Simulation summary

1. orthorhombic perovskite CaZrO3, +0.8% strain applied along the [010] axis: GLLB-SC calculated smallest direct gap 7.231 eV
2. C5H5Cl3Zr (P2_1/m), 1.5 GPa: HSE06+D3 calculated band gap 4.49 eV
3. TiSe (P-6m2): MS1 formation energy -1.16 eV/atom [experiment: TiSe (phase not stated): formation enthalpy = -222 kJ/mol (298.15 K, provisional value, uncertainty 42 kJ/mol, phase homogeneity range uncertain, calorimetry)]
4. CoSi4O10 (P4/ncc): BEEF-vdW largest spin moment on one atom 1.961 μB